With DFT-PBEsol, we obtain for ZnAg2Ti in I4/mmm a minimum optical phonon frequency ω_min at the Γ point (imaginary modes negative) of 119.6 1/cm, a dimensionless electron–phonon coupling λ_el-ph of 0.308 and an electron MFP at room temperature of 5.852 nm.
Calculations on Ta5Mo3 in Cmmm with hybrid DFT (HSE06) yield an electronic density of states near the Fermi level (within about 0.2 eV) of 0.693 states/eV per atom.
Calculations on SnTi2S3Se3 in P3m1 with r2SCAN+D3(BJ) yield an average volume per atom of 21.9 Å^3/atom.
Calculations on PbCa3S4 in P4/mmm (under an applied pressure of 8 GPa) with PET-OMAD-S (machine-learned potential) yield an average volume per atom of 20.9 Å^3/atom.
With DFT (LDA), we obtain for Ag2MgTe2 in P-3m1 a harmonic mean of the directional hole effective masses of 0.440 mₑ, a Voigt–Reuss–Hill shear modulus of 23.57 GPa, a Young's modulus (Voigt–Reuss–Hill average) of 62.85 GPa, a C11 of 87.76 GPa and a C12 of 54.39 GPa.
With BEEF-vdW, we obtain for AgNiC4N4 in Cmcm (remark: doubtful: it relaxed to a cell whose proportions differ from the given one's by over 8%) an average volume per atom of 18.6 Å^3/atom.
Calculations on Ga2InBP4 in R3m with HISS yield a calculated energy gap of 1.27 eV.
Calculations on CdCsAs in C2/m with r2SCAN+D3(BJ) (remark: doubtful) yield a direction-averaged optical dielectric constant of 7.233 and an orientationally averaged refractive index in the long-wavelength limit of 2.689.
With SOGGA, we obtain for Ga2In2AsSb3 in Pm an average volume per atom of 29.5 Å^3/atom.
Calculations on AlZnCuTi in Pmmm with DFT-PBEsol yield an average volume per atom of 14.0 Å^3/atom.
With PET-OMat-S+D3(BJ) (machine-learned potential), we obtain for ScAs3Se6 in R3m an average volume per atom of 22.8 Å^3/atom.
Calculations on Sn4Cu2In in R-3m (under biaxial strain of +2% in the (11-20) plane) with DFT (r2SCAN) yield a minimum optical phonon frequency ω_min at the Γ point (imaginary modes negative) of 49.85 1/cm.
Calculations on ZrMo2SiC4 in P3m1 with TM yield an E_f of 0.12 eV atom⁻¹.
With hybrid DFT (HSE06), we obtain for germanium oxide (GeO2) in I41/amd a minimum optical phonon frequency ω_min at the Γ point (imaginary modes negative) of 203.6 1/cm.
Calculations on Ta2TiZrSi2 in P4mm with RPA@r2SCAN yield an E_f of -0.59 eV atom⁻¹.
With PET-OMat-S (machine-learned potential), we obtain for MoHf2N3 in Immm (remark: without LO-TO splitting) an ω_max(Γ) of 523 1/cm.
With SevenNet-0 (machine-learned potential), we obtain for NiAs-type VS in P63/mmc (remark: without LO-TO splitting) an ω_max(Γ) of 373 1/cm.
Calculations on HgMgLi2As2 in P-4m2 with DFT (r2SCAN) yield an average electron effective mass of 0.07 mₑ.
With DFT-PBEsol, we obtain for Rb4OCl2 in I4/mmm a mass density of 3.015 g/cm³, an average distance from each atom to its closest neighbor of 2.837 Å, an a-axis length of 5.359 Å, a c lattice constant of 16.44 Å and a d_avg (Rb site to first-shell neighbours) of 2.664 Å.
Calculations on ZrV2S3Se3 in P3m1 with rVV10 yield an E_f of -1.02 eV atom⁻¹.
Calculations on LaSeO3F in P-1 (uniaxial [001] strain of -1.5%) with G0W0+BSE (remark: doubtful) yield an electron–hole binding energy of the lowest direct excitonic state of 1.647 eV, a lowest bright exciton energy of 5.363 eV and a n at 589 nm including e–h interaction of 1.727.
With DFT-PBEsol, we obtain for Tl2Te5 in I4/m a minimum optical phonon frequency ω_min at the Γ point (imaginary modes negative) of 13.44 1/cm.
Calculations on ScSb3SeTe5 in Pm with r2SCAN+D3(BJ) yield a harmonic mean of the directional hole effective masses of 0.208 mₑ.
With HSE12s, we obtain for VRuGe in P-6m2 (on the lattice of NbRuGe) an electronic density of states near the Fermi level (within about 0.2 eV) of 0.557 states/eV per atom and a mean carrier speed at the Fermi energy of 5.029 10⁵ m/s.
With hybrid DFT (HSE06), we obtain for AlB2-type zirconium boride (under +4.5% shear between [0001] and [1-100]) a calculated energy gap of 0.00 eV.
With DFT-PBEsol, we obtain for CaCo2Si2 in I4/mmm (+2% uniaxial strain along [110]) (remark: without LO-TO splitting) an ω_max(Γ) of 395 1/cm.
Calculations on Li2TlP in Fm-3m with MACE-MPA-0 (machine-learned potential) (remark: without LO-TO splitting) yield an ω_max(Γ) of 271 1/cm.
With optB88-vdW, we obtain for Lu5N4 in R-3m (with the lattice vectors of Sc5N4) a calculated energy gap of 0.00 eV.
Calculations on ZnCN2 in C2/m with AFQMC yield an energy of cohesion of 4.699 eV atom⁻¹.
With HISS, we obtain for CrV3 in P4/mmm an electronic density of states near the Fermi level (within about 0.2 eV) of 0.814 states/eV per atom and a mean carrier speed at the Fermi energy of 4.785 10⁵ m/s.
Calculations on zirconium(IV) telluride (ZrTe2) in R-3m (under biaxial strain of +0.5% in the (0001) plane) with rVV10 (remark: without LO-TO splitting) yield an ω_max(Γ) of 198 1/cm.
Calculations on TaCoGe in P4/nmm (on the lattice of ZrCoGe) with r2SCAN+rVV10 yield an electronic density of states near the Fermi level (within about 0.2 eV) of 0.440 states/eV per atom.